Computed values

When LiInS2 (lithium thioindate) [Cmmm] is calculated with GGA-PBEsol, the ground-state exciton binding energy including lattice screening is 0.0630 eV, the radius of the lowest-energy exciton including ionic screening is 15.7 Å, the relative decrease in lowest-exciton binding energy from ionic screening is 43 %, the 90th-percentile phonon energy weighted by contribution to ionic screening is 54 meV and the E_b(direct exciton)/ħω(highest polar phonons) is 1.18.